| crystal | space group | case | functional | calculated largest gap near EF [eV] | calculated HOMO-LUMO gap [eV] |
|---|---|---|---|---|---|
| bismuth oxyselenide | No. 139 | Gd substituting for Bi, site fraction 1/10 | AM05+U | 0.894 | 0.894 |
| scheelite-type strontium molybdate | - | - | B1WC | 5.161 | 5.161 |
| double perovskite Ba₂MgTeO₆ | - | vanadium substituting for Te, site fraction 1/4 | r2SCAN+D3(BJ)-ATM | 2.394 | 0.000 |
| CsICl₆ | No. 166 | - | DD-RSH-CAM | 3.877 | 3.877 |